Formula  Symmetry  Case  Functional  Remark  Surface formation energy with respect to the bulk and H₂ molecules [J/m2]
(100)-oriented Ge₅Si surface  P2₁  hydrogen-terminated film, 11.8 Å thick  GAM  doubtful: it includes the strain energy of another functional's geometry  0.186
SiSn  Fmmm  (001) surface, 16.4 Å film, hydrogen-capped  r2SCAN  -  0.818
(101̄0)-oriented Sn₂GeSi surface  P3̄m1  hydrogen-terminated film, 11.0 Å thick  HSE06  doubtful: it includes the strain energy of another functional's geometry  0.040
tin germanide (SnGe₃)  R3m  (112̄0)-oriented surface, hydrogen-terminated film, 6.3 Å thick  PET-MAD-S 1.6 (machine-learned potential)  -  0.437
tin germanide (SnGe₂)  I4₁/amd  (001)-oriented surface, hydrogen-terminated film, 4.5 Å thick  r²SCAN+D3(BJ)+SOC  doubtful: it includes the strain energy of another functional's geometry  0.538
(010)-oriented Si surface  P2₁/m  hydrogen-terminated film, 9.6 Å thick  PBEsol  -  0.134
(010)-oriented GeSi₅ surface  P2₁/m  hydrogen-terminated film, 7.7 Å thick  BEEF-vdW  doubtful: it includes the strain energy of another functional's geometry  0.268
(100)-oriented Ge₂Si surface  P2₁  hydrogen-terminated film, 11.7 Å thick  PBEsol  -  0.354